Calculated properties

## WSi3C4 [P3m1, #156], (0001) in-plane biaxial strain of +0.75%
GFN1-xTB (tight binding) results
DOS within ~0.4 eV of EF: 0.214 states/eV per atom

## NbTa3Si4 [Pmmm]
PW91 results
calculated E_gap: 0.00 eV